First-principles data

gaseous As(CF3)2, name: bis(trifluoromethyl)arsenic / ωB97M-V without VV10//ωB97X-D3(BJ) (remark: not checked against measurements) / mean static electronic polarizability 9.06 Å³
gaseous Au(PH3), name: (phosphine)gold / ωB97M-V without VV10//ωB97X-D3(BJ) (remark: not checked against measurements) / mean static electronic polarizability 11.5 Å³
gaseous GeMe3(OiPr), name: isopropoxytrimethylgermane / ωB97M-V without VV10//ωB97X-D3(BJ) (remark: not checked against measurements) / mean static electronic polarizability 16.4 Å³
gaseous LaCl2(SMe), name: dichloro(methanethiolato)lanthanum / ωB97M-V without VV10//ωB97X-D3(BJ) (remark: not checked against measurements) / mean static electronic polarizability 16.2 Å³